Nd₃CuGeSe₇ (P6₃) / r2SCAN+rVV10 / quadrupole coupling size (Ge): 8.97 MHz / highest NQR line (Ge): 1.50 MHz
LiScVF₆ (P4₂nm) / r2SCAN+U / quadrupole coupling size (Sc): 10.8 MHz / highest NQR line (Sc): 2.14 MHz / field gradient Vzz (V): 1.14 ×10²¹ V/m² / field gradient's asymmetry (V): 0.79 / quadrupole coupling size (V): 1.44 MHz / highest NQR line (V): 0.288 MHz
YFe3Ga2 (P6/mmm) / r2SCAN meta-GGA / quadrupole coupling size (Ga): 42.9 MHz / highest NQR line (Ga): 21.4 MHz
Ca(BF₄)₃ (P6₃/m) / r2SCAN meta-GGA / quadrupole coupling size (B): 0.296 MHz / highest NQR line (B): 0.156 MHz
V₂ZnAl (P4/mmm) / r2SCAN meta-GGA / quadrupole coupling size (Zn): 17.1 MHz / highest NQR line (Zn): 5.12 MHz / field gradient Vzz (Al): -2.64 ×10²¹ V/m² / field gradient's asymmetry (Al): 0.00 / quadrupole coupling size (Al): 9.37 MHz / highest NQR line (Al): 2.81 MHz
Sr₂CaTi₃O₉ (P4/mmm) / r2SCAN meta-GGA / quadrupole coupling size (Ca): 0.145 MHz / highest NQR line (Ca): 0.031 MHz
CsRbCdI4 (P21/m) / r2SCAN+rVV10 / quadrupole coupling size (Rb): 7.09 MHz / highest NQR line (Rb): 3.60 MHz / field gradient Vzz (Cd): -1.28 ×10²¹ V/m² / field gradient's asymmetry (Cd): 0.61
ScHfFeCo (P4mm) / r2SCAN meta-GGA / quadrupole coupling size (Co): 16.2 MHz / highest NQR line (Co): 3.47 MHz
NaAc₂MnO₆ (P2₁/c) / r2SCAN+U / quadrupole coupling size (Mn): 9.73 MHz / highest NQR line (Mn): 2.66 MHz / field gradient Vzz (Ac): 12.5 ×10²¹ V/m² / field gradient's asymmetry (Ac): 0.62
MgZr₄Cu (P4/mmm) / r2SCAN meta-GGA / quadrupole coupling size (Cu): 17.9 MHz / highest NQR line (Cu): 8.96 MHz
LaScCo₄B₄ (P4/mmm) / r2SCAN meta-GGA / quadrupole coupling size (Sc): 25.1 MHz / highest NQR line (Sc): 5.37 MHz / field gradient Vzz (Co): 2.46 ×10²¹ V/m² / field gradient's asymmetry (Co): 0.56 / quadrupole coupling size (Co): 25.0 MHz / highest NQR line (Co): 5.19 MHz
Cs₂AlU₃O₁₂ (R-3m) / r2SCAN meta-GGA / quadrupole coupling size (Al): 1.08 MHz / highest NQR line (Al): 0.324 MHz
La2GdMg3Pt2Au (Amm2) / r2SCAN meta-GGA / quadrupole coupling size (Gd): 224 MHz / highest NQR line (Gd): 115 MHz
Hf₂BN (Cmcm) / r2SCAN meta-GGA / quadrupole coupling size (N): 0.798 MHz / highest NQR line (N): 0.664 MHz
BaThSb2 (R-3m) / r2SCAN+rVV10 / quadrupole coupling size (Th): 148 MHz / highest NQR line (Th): 44.3 MHz / field gradient Vzz (Sb): 0.76 ×10²¹ V/m² / field gradient's asymmetry (Sb): 0.00 / quadrupole coupling size (Sb): 9.95 MHz / highest NQR line (Sb): 2.98 MHz
RbLiUSe₃ (Cmcm) / r2SCAN+rVV10 / quadrupole coupling size (Li): 0.043 MHz / highest NQR line (Li): 0.025 MHz